First-principles data

defect complex V_O + 2 F near the heterointerface of an amorphous SiO₂ film on amorphous InGaZnO₄, 0.8 Å into the amorphous InGaZnO4 from interface 1 | r2SCAN (remark: one site in one model; a lower structure may be missing; includes a wider rearrangement of the stack; not checked against measurements) | E_b (positive = bound) vs. 2 isolated interstitial F atoms 3.8 Å into a-SiO₂, E_F at the VBM of a-InGaZnO₄: 4.03 eV